{"formula": "1T-NbS2", "sg": "P-3m1", "xc": "MACE-MPA-0 (machine-learned potential)", "remark": "doubtful: it includes the strain energy of another functional's geometry", "ΔE relative to P63/mmc [meV per atom]": 25.31}
{"formula": "γ-InSe", "xc": "optB86b-vdW", "remark": "doubtful: it includes the strain energy of another functional's geometry", "ΔE relative to P63/mmc [meV per atom]": -1.38}
{"formula": "cubic SrCl2", "xc": "rev-vdW-DF2", "ΔE relative to P63/mmc [meV per atom]": -140.2}
{"formula": "CaCuBi", "sg": "F-43m", "xc": "DFT-HSE06", "remark": "doubtful: it includes the strain energy of another functional's geometry", "ΔE relative to P63/mmc [meV per atom]": 31.97}